Simulation summary

## IrBrCl₆ in C2/c, no. 15
r2SCAN+rVV10 results
m*_DOS (electrons): 19 m_e
300 K effective density of conduction-band states NC: 2e+21 cm⁻³
separation between the lowest conduction band and the next one of the same spin: 0.00 eV
effective mass (holes): 3.9 m_e
density of states effective mass of holes: 5.9 m_e
effective density of states at the valence band edge at room temperature: 3.6e+20 cm⁻³

## In₂WO₆ in P2/c, no. 13
DFT (r2SCAN) results
m*_DOS (electrons): 2.3 m_e
300 K effective density of conduction-band states NC: 8.7e+19 cm⁻³
splitting between the lowest and second-lowest conduction bands: 0.21 eV
effective mass (holes): 2.2 m_e
density of states effective mass of holes: 2.3 m_e
effective density of states at the valence band edge at room temperature: 8.8e+19 cm⁻³

## melilite-type Sr₂ZnGe₂O₇
DFT (r2SCAN) results
m*_DOS (electrons): 0.40 m_e
300 K effective density of conduction-band states NC: 6.4e+18 cm⁻³
splitting between the lowest and second-lowest conduction bands: 2.09 eV
effective mass (holes): 7.5 m_e
density of states effective mass of holes: 7.9 m_e
effective density of states at the valence band edge at room temperature: 5.5e+20 cm⁻³

## SrNiCr₂O₈ in R-3, no. 148
r2SCAN+U results
m*_DOS (electrons): 13 m_e
300 K effective density of conduction-band states NC: 1.2e+21 cm⁻³
separation between the lowest conduction band and the next one of the same spin: 0.00 eV
energy separation to the opposite-spin conduction band minimum: 0.02 eV
effective mass (holes): 4.2 m_e
density of states effective mass of holes: 9.0 m_e

## CaLa₂O₄ in Pnma, no. 62
DFT (r2SCAN) results
m*_DOS (electrons): 1.3 m_e
300 K effective density of conduction-band states NC: 3.9e+19 cm⁻³
splitting between the lowest and second-lowest conduction bands: 0.33 eV
effective mass (holes): 2.2 m_e
density of states effective mass of holes: 3.3 m_e
effective density of states at the valence band edge at room temperature: 1.5e+20 cm⁻³

## In₆TeO₁₂ in R-3, no. 148
DFT (r2SCAN) results
m*_DOS (electrons): 0.21 m_e
300 K effective density of conduction-band states NC: 2.5e+18 cm⁻³
splitting between the lowest and second-lowest conduction bands: 3.63 eV
effective mass (holes): 8.8 m_e
density of states effective mass of holes: 14 m_e
effective density of states at the valence band edge at room temperature: 1.4e+21 cm⁻³

## Ga₂GeS₄ in Cccm, no. 66
DFT (r2SCAN) results
m*_DOS (electrons): 2.7 m_e
300 K effective density of conduction-band states NC: 1.1e+20 cm⁻³
splitting between the lowest and second-lowest conduction bands: 0.00 eV
effective mass (holes): 0.59 m_e
density of states effective mass of holes: 1.2 m_e
effective density of states at the valence band edge at room temperature: 3.5e+19 cm⁻³

## K₂CdFeF₆ in I4/mmm, no. 139
r2SCAN+U results
m*_DOS (electrons): 0.52 m_e
300 K effective density of conduction-band states NC: 9.5e+18 cm⁻³
separation between the lowest conduction band and the next one of the same spin: 1.30 eV
density of states effective mass of holes: 18 m_e
effective density of states at the valence band edge at room temperature: 1.9e+21 cm⁻³
ΔE to next VB (same spin): 1.35 eV

## C12H13FO4 in P21
r2SCAN+rVV10 results
m*_DOS (electrons): 8.0 m_e
300 K effective density of conduction-band states NC: 5.7e+20 cm⁻³
splitting between the lowest and second-lowest conduction bands: 0.00 eV
effective mass (holes): 9.4 m_e
density of states effective mass of holes: 11 m_e
effective density of states at the valence band edge at room temperature: 9.6e+20 cm⁻³

## K₂Li₂TiS₄ in P4₂/mcm, no. 132
DFT (r2SCAN) results
m*_DOS (electrons): 4.3 m_e
300 K effective density of conduction-band states NC: 2.2e+20 cm⁻³
splitting between the lowest and second-lowest conduction bands: 0.00 eV
effective mass (holes): 1.3 m_e
density of states effective mass of holes: 2.1 m_e
effective density of states at the valence band edge at room temperature: 7.7e+19 cm⁻³

## K₄(O₂)Br₃ in C2/c, no. 15
r2SCAN+rVV10 results
m*_DOS (electrons): 18 m_e
300 K effective density of conduction-band states NC: 1.9e+21 cm⁻³
separation between the lowest conduction band and the next one of the same spin: 0.00 eV
energy separation to the opposite-spin conduction band minimum: 2.34 eV
density of states effective mass of holes: 17 m_e
effective density of states at the valence band edge at room temperature: 1.7e+21 cm⁻³

## Li₂Sr₂Al(PO₄)₃ in P2₁/c, no. 14
DFT (r2SCAN) results
m*_DOS (electrons): 0.55 m_e
300 K effective density of conduction-band states NC: 1e+19 cm⁻³
splitting between the lowest and second-lowest conduction bands: 0.08 eV
effective mass (holes): 15 m_e
density of states effective mass of holes: 8.5 m_e
effective density of states at the valence band edge at room temperature: 6.3e+20 cm⁻³